DFT results

compound & case & functional & remark & result \\
\hline
OH-terminated amorphous SiO$_{2}$ (4.1 OH nm⁻²) & band of the Si-O stretch of OH bonded to Si (mixed with the motion of the slab's own bonds; symmetric Si-O stretch of OH bonded to Si; the lower in wavenumber of 2 such; one mode per cell) at the reacting site after the step O-H* + SiMe3Cl → O-SiMe3* + HCl, 1.5 nm² cell & r2SCAN+rVV10 & such values missed their lab check in r2SCAN+rVV10; one small patch, and a learned potential made the glass; the product may have lower forms & harmonic wavenumber 945 cm-1 \\
Ge-I & H–H complex (H$_{\mathrm{i}}$–H$_{\mathrm{i}}$), at the measured lattice, charge 0, Cs symmetry, local vibrational mode: the highest of 4, mainly a stretch of H-H & RPBE & the cell may be too small & harmonic wavenumber (64-site cell, one k-point) 3915 cm-1 \\
4H-SiC(0001) with 1 ML of H atop the surface Si atoms & band of the Si-H stretch of SiH bonded to three C (5 modes per cell) at the reacting site before the step Si-H* + HfCl4 → Si-HfCl3* + HCl, 1.0 nm² cell & PBEsol & - & harmonic wavenumber (intensity-weighted mean) 2120 cm-1 \\
Si(110) with a chemisorbed hydrogen overlayer & band of the Si-H stretch of SiH bonded to Ge and two Si (one mode per cell) at the reacting site after the step H* + H* → H2(g) (at two bonded surface atoms (Ge-H and Ge-H)), 1.3 nm² cell & r2SCAN+rVV10 & the product may have lower forms & harmonic wavenumber 2128 cm-1; anharmonic wavenumber (Morse estimate) 2048 cm-1; harmonic wavenumber with D in place of H 1530 cm-1 \\